DFT results

orthorhombic CoIr₂Ni₃GeSi₅ in Pmm2, orthorhombic; SCAN+rVV10; theoretical band gap 0.00 eV
tetragonal SrCu₂As₂ in P4/nmm, tetragonal; HSE12s; density of states within about 0.2 eV of the Fermi level 0.285 states/eV per atom